First-principles data

[r2SCAN+rVV10] amorphous Ta2O5 with 4.7 OH per nm², carrying the product of O-H* + Mo(NMe2)4 → O-Mo(NMe2)3* + HNMe2 (with further changes of bonds), reaction Mo(NMe2)2(NMe2·H)* + H2 → MoH(NMe2)(NMe2·H)* + HNMe2, 1.27 nm² cell (remark: one patch of a glass that a learned potential made; the precursor's own reaction is doubtful; the slab has a lower form): r(Mo–H) for the bond formed, product structure = 1.74 Å